Within DFT-HSE06, the point defect Ca$_{La}$ in tetragonal ordered LaPt$_2$Ga$_{1.5}$Al$_{0.5}$ (#115) (on 1 of 8 sublattice sites) is found to have a ΔE$_{sub}$ of 0.6 eV.

S substituting for O (3-fold site) in Zr3GeO8 (Fmm2) (1 in 16) was studied in DFT (LDA) (remark: doubtful: it includes the strain energy of another functional's geometry), where its ΔE$_{sub}$ equals 5.3 eV.

Within PET-MAD-S 1.6+D3(BJ) (machine-learned potential), the point defect Sc$_{Ti}$ (next to 3 S and 3 Se) in triclinic Ti$_2$Pt$_3$S$_5$Se$_5$ (#1) (on 1 of 4 sublattice sites) is found to have a ΔE$_{sub}$ of -0.7 eV.

The point defect Tl$_{Al}$ in cubic Y$_4$RhAl (#216) (on 1 of 4 sublattice sites) was studied in DFT-PBEsol, where its ΔE$_{sub}$ equals -0.1 eV.

The point defect Mn$_{Pt}$ in α-Pt$_2$Si (on 1 of 16 sublattice sites) was studied in PET-OMat-S (machine-learned potential), where its ΔE$_{sub}$ equals 0.8 eV.

The point defect Ga$_{Zn}$ in tetragonal Cu$_3$Zn (#139) (on 1 of 9 sublattice sites) was studied in MACE-MPA-0 (machine-learned potential), where its ΔE$_{sub}$ equals -0.2 eV.

Within rev-vdW-DF2, the point defect Rh$_{Cu}$ (next to 6 Ag and 6 Cu) in rhombohedral Ag$_3$Cu$_2$Al$_2$ (#160) (on 1 of 8 sublattice sites) (remark: doubtful: it includes the strain energy of another functional's geometry) is found to have a ΔE$_{sub}$ of 0.2 eV.

The point defect Zn$_{Zr}$ in Ruddlesden-Popper Ba$_2$ZrO$_4$ (#139) (on 1 of 5 sublattice sites) was studied in DFT-HSE06 (remark: doubtful: it includes the strain energy of another functional's geometry), where its ΔE$_{sub}$ equals 10.7 eV.